First-principles data

* SrMgAu2 (space group Pnma): r²SCAN DOS(EF) 0.43 per eV per atom
* Al3C3Mo4Sc2 (space group Cmcm): r²SCAN N_3d(EF) of Sc in states/(eV·Sc atom) 0.52, N_4d(EF) of Mo in states/(eV·Mo atom) 1.06, N_3p(EF) of Al in states/(eV·Al atom) 0.20, N_2p(EF) of C in states/(eV·C atom) 0.11